[rev-vdW-DF2] intermetallic ScY3Ag2 (space group P4/mmm, No. 123) (remark: doubtful: it includes the strain energy of another functional's geometry): formation energy = -0.21 eV per atom
[HSE06] In4P2BiSb (space group P-4m2, No. 115): formation energy = -0.17 eV per atom
[r2SCAN+D3(BJ)] ordered Sc2Se1.5Te1.5 (space group Cm, No. 8): formation energy = -1.66 eV per atom
[r²SCAN] Sr4CdPbP2As2 (space group Pm, No. 6): formation energy = -0.99 eV per atom